r2SCAN gives a neutral Ti-site vacancy (V_Ti) in Mg2ScTi3S8 (No. 166) (cell size N_atoms = 28) an average nearest-neighbor outward relaxation at the defect site of 0.034 Å and a maximum host-atom displacement of 0.146 Å.
r2SCAN gives a neutral Mo-on-Nb antisite (site 4 of 5) in TaNb14Mo (P4/mmm) (32-atom cell) an average nearest-neighbor outward relaxation at the defect site of -0.042 Å and a maximum host-atom displacement of 0.043 Å.
r2SCAN gives a neutral Al vacancy (site 3 of 3) in Ga2Al3As4Sb (Imm2) (30-atom cell) an average nearest-neighbor outward relaxation at the defect site of -0.068 Å and a maximum host-atom displacement of 0.110 Å.
r2SCAN predicts that a neutral Pb-site vacancy (V_Pb) (site 1 of 2) in LiAlPb2O6 (No. 146) (cell size N_atoms = 40) has an average nearest-neighbor outward relaxation at the defect site of 0.152 Å and a maximum host-atom displacement of 0.705 Å.